When Ni₂Zn₃ (P4/m, #83) is calculated with phonons alone in PBEsol, at 300 K, the electron mean free path λ (300 K) is 14.6 nm.
We ran phonons alone in PBEsol, at 300 K on Li₂Tl (Cmcm, #63) and found that its electron mean free path λ (300 K) is 8.3 nm.
When LaRh₃C (Pm-3m, #221) is calculated with phonons alone in PBEsol, at 300 K, the electron mean free path λ (300 K) is 21.3 nm.
When calcium diazenide (I4/mmm, #139) is calculated with phonons alone in PBEsol, at 300 K, the electron mean free path λ (300 K) is 7.4 nm.
We ran phonons alone in PBEsol, at 300 K on NbVRe₂ (Fm-3m, #225) and found that its electron mean free path λ (300 K) is 16.3 nm.
When Li₂IrPd (R-3m, #166) is calculated with phonons alone in PBEsol, at 300 K, the electron mean free path λ (300 K) is 15.2 nm.
When Mg3PdPt2 (P4/mmm) is calculated with phonons alone in PBEsol, at 300 K, the electron mean free path λ (300 K) is 46.7 nm.
We ran phonons alone in PBEsol, at 300 K on Pd3InH (Pm-3m) and found that its electron mean free path λ (300 K) is 28.4 nm.
When Y₂IrH₂ (I4/mmm, #139) is calculated with phonons alone in PBEsol, at 300 K, the electron mean free path λ (300 K) is 15.1 nm.
We ran phonons alone in PBEsol, at 300 K on LiAu₂Al₂ (P-3m1, #164) and found that its electron mean free path λ (300 K) is 19.3 nm.
When CaNiAsH₂ (P-6m2, #187) is calculated with phonons alone in PBEsol, at 300 K, the electron mean free path λ (300 K) is 9.3 nm.
We ran phonons alone in PBEsol, at 300 K on LiCa₂Ga (Fm-3m, #225) and found that its electron mean free path λ (300 K) is 6.3 nm.